First-principles data

rev-vdW-DF2 run on AlNbRu (P-6m2) finished: density of states within about 0.2 eV of the Fermi energy = 0.930 states/eV per atom, ⟨vF⟩ = 3.744 10⁵ m/s
vdW-DF-cx run on MoO6SiSn2 (R3) finished: density of states within about 0.2 eV of the Fermi energy = 0.460 states/eV per atom, spin polarization P close to the Fermi level = 100 %, largest single-site spin moment (m_max) = 1.499 Bohr magnetons
rev-vdW-DF2 run on CuTi3 (I4/mmm) finished: density of states within about 0.2 eV of the Fermi energy = 1.455 states/eV per atom, ⟨vF⟩ = 1.851 10⁵ m/s
vdW-DF3-opt1 run on InTa3 (P4/mmm) finished: density of states within about 0.2 eV of the Fermi energy = 0.565 states/eV per atom, ⟨vF⟩ = 3.584 10⁵ m/s
r²SCAN run on Hf3S2Se3Te (P3m1), -2.4% equibiaxial strain in (0001), other strain components zero finished: density of states within about 0.2 eV of the Fermi energy = 0.165 states/eV per atom
rSCAN run on AlCu (Pm-3m), under biaxial strain of +1.6% in the (001) plane finished: density of states within about 0.2 eV of the Fermi energy = 0.274 states/eV per atom, ⟨vF⟩ = 9.221 10⁵ m/s, mean biaxial stress (tension positive) = -1.952 GPa
LDA (VWN) run on TiPt2Se4Te2 (P-3m1) finished: density of states within about 0.2 eV of the Fermi energy = 0.484 states/eV per atom, largest single-site spin moment (m_max) = 0.000 Bohr magnetons
TM run on 1T-vanadium ditelluride finished: density of states within about 0.2 eV of the Fermi energy = 0.790 states/eV per atom, ⟨vF⟩ = 2.038 10⁵ m/s, spin polarization P close to the Fermi level = 74.92 %, largest single-site spin moment (m_max) = 1.342 Bohr magnetons